Simulation summary

Sr2Fe2OS2Cl2 (space group I4/mmm), +2% uniaxial strain along [001], other dimensions held / r²SCAN (remark: without LO-TO splitting) / highest zone-center phonon 352 cm-1